r2SCAN+rVV10 run on Sn2NbSiS6 (P1) finished: volume = 23 Å³ per atom
r2SCAN run on Mg₁₉SiO₂N₁₀ (P6₃/mmc, hexagonal) finished: volume = 13 Å³ per atom
r2SCAN+rVV10 run on MnCoAsF (R3̄m, rhombohedral) finished: volume = 16 Å³ per atom
r2SCAN+rVV10 run on Zn₃Bi (R3̄m, rhombohedral) finished: volume = 19 Å³ per atom
r2SCAN+U run on Ni₃HfO₅ (Pc, monoclinic) finished: volume = 10 Å³ per atom
r2SCAN+U run on Ca₄TiO₅ (Cmcm, orthorhombic) finished: volume = 13 Å³ per atom
r2SCAN+rVV10 run on Hf7Ta7O12H10 (P-4m2) finished: volume = 10 Å³ per atom
r2SCAN+rVV10 run on Ti₃Te₇ (P2₁/m, monoclinic) finished: volume = 29 Å³ per atom
r2SCAN run on BaSrLaMnSiHF₄ (R3m, rhombohedral) finished: volume = 19 Å³ per atom
r2SCAN run on Al₃B (P6̄m2, hexagonal) finished: volume = 13 Å³ per atom
r2SCAN run on FeNb₅O₁₄ (P1̄, triclinic) finished: volume = 13 Å³ per atom
r2SCAN run on ThMn₃Al₂ (P6/mmm, hexagonal) finished: volume = 18 Å³ per atom
r2SCAN run on Ta₃CoB₃ (Cmcm, orthorhombic) finished: volume = 11 Å³ per atom
r2SCAN run on Ti₄Cu₈In₃Al (Pm3̄m, cubic) finished: volume = 15 Å³ per atom
r2SCAN+rVV10 run on LaYGa₂O₆ (I4̄, tetragonal) finished: volume = 13 Å³ per atom
r2SCAN run on MoNi2Si2 (Cmc21) finished: volume = 13 Å³ per atom
r2SCAN+rVV10 run on 2H-VSe2 (P63/mmc) finished: volume = 21 Å³ per atom
r2SCAN run on Mn₂Fe₂Co (I4/mmm, tetragonal) finished: volume = 12 Å³ per atom
r2SCAN run on TiVRuAl (F4̄3m, cubic) finished: volume = 14 Å³ per atom
r2SCAN+rVV10 run on Al₂SnAs₂ (R3m, rhombohedral) finished: volume = 25 Å³ per atom
r2SCAN+rVV10 run on HgBe₄Se₅ (Cmc2₁, orthorhombic) finished: volume = 19 Å³ per atom
r2SCAN+rVV10 run on SnWO₅ (Pnna, orthorhombic) finished: volume = 12 Å³ per atom
r2SCAN run on VNiSi₂ (Pnnm, orthorhombic) finished: volume = 12 Å³ per atom
r2SCAN run on LiB₃O₂N₂ (P4̄m2, tetragonal) finished: volume = 6 Å³ per atom
r2SCAN+rVV10 run on Ag₂RhSiSe₅ (P1̄, triclinic) finished: volume = 23 Å³ per atom
r2SCAN run on Hf₂GeO₂ (P1̄, triclinic) finished: volume = 16 Å³ per atom
r2SCAN run on La₂V₂Ge₃ (Cmcm, orthorhombic) finished: volume = 22 Å³ per atom
r2SCAN+rVV10 run on GdBrCl (P6₃mc, hexagonal) finished: volume = 28 Å³ per atom
r2SCAN run on Ru2MnSn (Fm-3m) finished: volume = 15 Å³ per atom
r2SCAN+rVV10 run on SiO (Cmcm, orthorhombic) finished: volume = 13 Å³ per atom
r2SCAN run on Ta₄Ge (P1, triclinic) finished: volume = 18 Å³ per atom
r2SCAN run on BeGeN₂ (Pmc2₁, orthorhombic) finished: volume = 9 Å³ per atom